Simulation summary

r2SCAN meta-GGA gives tetragonal MgYLu2O (P4/mmm) (on the lattice of MgYSc2O) a (ρλ)_c of 16.45 10⁻¹⁶ Ω m². DFT (PBEsol) predicts that Pt2B (P63/mmc) has a (ρλ)_c of 9.695 10⁻¹⁶ Ω m². DFT (PBEsol) gives Ca2CuSnN (P4/mmm) a (ρλ)_c of 19.49 10⁻¹⁶ Ω m². r2SCAN meta-GGA predicts that Ti3Pd2 (I4/mmm) has a (ρλ)_c of 19.44 10⁻¹⁶ Ω m². r2SCAN meta-GGA gives rhombohedral Ag2Zn3Al (R-3m) a (ρλ)_c of 10.21 10⁻¹⁶ Ω m². DFT (PBEsol) gives TiNiSn (P63/mmc) a (ρλ)_c of 4.070 10⁻¹⁶ Ω m². DFT (PBEsol) predicts that tetragonal titanium monosilicide (P4/mmm) (on the lattice of TiAl) has a (ρλ)_c of 10.26 10⁻¹⁶ Ω m². r2SCAN meta-GGA gives tetragonal TaGeSi (P4/mmm) a (ρλ)_c of 18.30 10⁻¹⁶ Ω m². r2SCAN meta-GGA gives tetragonal BaZnSnSi2 (I-4m2) (on the lattice of BaZnAlSi2) a (ρλ)_c of 9.848 10⁻¹⁶ Ω m². r2SCAN meta-GGA gives tetragonal Zr3MoAu2 (P4/mmm) a (ρλ)_c of 15.63 10⁻¹⁶ Ω m². r2SCAN meta-GGA predicts that trigonal CuNiIn3 (P3m1) (on the lattice of PdNiIn3) has a (ρλ)_c of 21.74 10⁻¹⁶ Ω m². DFT (PBEsol) gives Sr2PdAuN (P4/mmm) (on the lattice of Sr2PdCuN) a (ρλ)_c of 15.70 10⁻¹⁶ Ω m². r2SCAN meta-GGA gives tetragonal LaGe2Al2 (I4/mmm) a (ρλ)_c of 9.789 10⁻¹⁶ Ω m². r2SCAN meta-GGA predicts that tetragonal Y3Mg2Al (P4/mmm) has a (ρλ)_c of 23.99 10⁻¹⁶ Ω m². r2SCAN meta-GGA gives hexagonal AuSe2 (P63/mmc) a (ρλ)_c of 10.46 10⁻¹⁶ Ω m². DFT (PBEsol) predicts that tetragonal TiPd (P4/nmm) has a (ρλ)_c of 16.07 10⁻¹⁶ Ω m².